| compound | symmetry | theory | remark | formation energy [eV/atom] |
|---|---|---|---|---|
| IrPdSi | F-43m | HSE06 hybrid DFT | doubtful: it includes the strain energy of another functional's geometry | -0.7 |
| ThCr2Si2-type SrCo₂Si₂ | - | HSE06 hybrid DFT | - | -0.3 |
| CsAgPo | P4/nmm | DFT (PBEsol) | - | -0.5 |
| MgHgSe₂ | P2₁/m | r2SCAN meta-GGA | - | -0.8 |
| WSnS2Se2 | P-3m1 | PET-OMat-S (machine-learned potential) | doubtful: it includes the strain energy of another functional's geometry | -0.3 |
| Nb2W2CN3 | P3m1 | HSE06 hybrid DFT | doubtful: it includes the strain energy of another functional's geometry | -0.6 |
| Ag8B3C | Pm-3m | PET-OMAD-S (machine-learned potential) | - | 0.9 |
| MnZnTe₂ | P-4m2 | rVV10 | - | -0.2 |
| Nb₅Sn | Cmmm | DFT-LDA | doubtful: it includes the strain energy of another functional's geometry | -0.1 |
| Cd₄SeO₃ | P-43m | r2SCAN meta-GGA | - | -1.0 |
| CaCuRuSi₂ | I-4m2 | MACE-MPA-0 (machine-learned potential) | - | -0.5 |
| ZrAuGa | F-43m | DFT-LDA | - | -0.6 |